Calculations on boron replacing oxygen in La₃GaO [Pm3̄m] (1 out of 8) with WC (remark: doubtful: it includes the strain energy of another functional's geometry) yield a substitution energy of 7.51 eV.

With r²SCAN, we obtain for La8AgCu2 [C2/m] an E_f of -0.11 eV per atom.

With r²SCAN, we obtain for Zn substituting for Ag in SrAgSi [I-4m2] (1 in 10) a D(E) averaged from about 0.4 eV below to about 0.4 eV above E_F of 0.504 states/eV per atom.

With GGA-PBEsol, we obtain for neutral antimony on the copper site in Cu₄InSb [F4̄3m] (24 atoms per supercell, pure elements as reference) (remark: doubtful) a ΔE_f of 1.11 eV.